DFT results

With r2SCAN with semicore states, we obtain for a Ga atom (bonded to 4 O at 1.80 to 1.85 Å) in a-GaZnO (Ga:Zn = 5:1) (defect-free quenched configuration #7) (remark: such values missed their lab check; a learned potential made the glass) a quadrupole coupling C_Q of ⁷¹Ga of 14.3 MHz.

With r2SCAN with HSE06 band edges, we obtain for vanadium (V, which isn't a vacancy) on Ti's site in tetragonal BaTiO3 (P4mm) (remark: the perfect host is probably unstable at 0 K; such peaks were too low in GaN; this method missed its lab check on levels) an emission peak if radiative (hole capture at charge 0) of 1.30 eV.

With LAK on r2SCAN geometries, we obtain for an In atom (bonded to 5 O at 2.06 to 2.35 Å) in In-Ga-Zn oxide (amorphous, 2:1:2 metal atomic ratio) (defect-free quenched configuration #5) (remark: such values missed their lab check, which had only other elements; a learned potential made the glass) a quadrupole coupling C_Q of ¹¹⁵In of -223 MHz.

With rev-vdW-DF2//r2SCAN+rVV10, we obtain for the reaction Al* + F* + C2H6(g) → Al(C2H5)* + HF(g) at a top Al atom (originally bonded to 5 F) on α-AlF3(11-20) (1.39 nm² cell) (remark: not checked against measurements) a reaction energy of the ligand's uptake of 1.77 eV.